{"compound": "β-gallium oxide", "system": "Te substitutional on O (Te_O), charge +1, spin 1/2, on the O site with 3 Ga at a mean 1.91 Å, about Cs symmetry, nucleus: Ga with 6 O at 1.94 to 2.10 Å, 4.37 Å from the atom with the most spin, mean of 2 alike", "method": "r2SCAN on HSE06 geometries", "remark": "this charge is never the stable one", "⁶⁹Ga quadrupole coupling constant [MHz]": 11.1, "local spin population from Voronoi analysis [electrons]": 0.004}
{"compound": "wurtzite gallium nitride", "system": "Sc-Fe pair (Sc_Ga–Fe_Ga), charge 0, spin 5/2, about C1 symmetry, nucleus: Ga with 4 N at 1.94 to 1.96 Å, 3.2 Å from the atom with the most spin", "method": "DD-PBE0 on HSE06 geometries", "⁶⁹Ga quadrupole coupling constant [MHz]": -5.09, "local spin population from Voronoi analysis [electrons]": 0.011}
{"compound": "alpha-alumina", "system": "Mg-Ga pair (Mg_Al–Ga_Al), charge +1, spin 1, about C1 symmetry, nucleus: Ga with 6 O at 1.90 to 2.06 Å, part of the defect, 4.86 Å from the atom with the most spin", "method": "r2SCAN on HSE06 geometries", "⁶⁹Ga quadrupole coupling constant [MHz]": 9.37, "local spin population from Voronoi analysis [electrons]": 0.001}